IrAg3 (Pmm2) / PBEsol / net moment: 0.04 μB/atom
Mn2CoNi (Pmmm) / PBEsol / net moment: 0.00 μB/atom
HfVCSi (R3m), at 20 GPa / PBEsol / net moment: 0.07 μB/atom
Fe3TlTe3 (P63/m) / PBEsol / net moment: 0.87 μB/atom
NaLaCo6O8 (Pm-3) / r2SCAN / net moment: 0.00 μB/atom
Bi2RuFeO6 (Pmm2) / LDA (remark: doubtful) / net moment: 0.34 μB/atom
Ru3Co2Ni3 (P-4m2) / r2SCAN / net moment: 0.88 μB/atom
PdNi (R-3m), -1.5% uniaxial strain along [11-20], other dimensions held / WC / net moment: 0.51 μB/atom